## ordered Sn1.5Ge1.5N4 (space group #146), neutral interstitial oxygen atom, 28-atom cell, chemical potentials of the pure elements
MACE-MPA-0 (machine-learned potential) results
defect formation energy: -0.32 eV

## ordered In0.5Ga0.5Se (space group #6), free-standing 2D crystal, 2-layer slab
PBE+D3(BJ) results
remark: doubtful
valence band maximum below the vacuum level: 5.71 eV

## copper antimonide Cu2Sb, slab model of the (001) surface, with a thickness of about 12 Å
rev-vdW-DF2 results
electron work function: 4.69 eV

## ordered Ta0.75Nb0.25C (space group #187), neutral tantalum antisite on the niobium site, supercell of 32 atoms
r2SCAN results
average outward displacement of the defect's nearest neighbors: -0.015 angstrom
maximum atomic displacement in the host lattice: 0.017 angstrom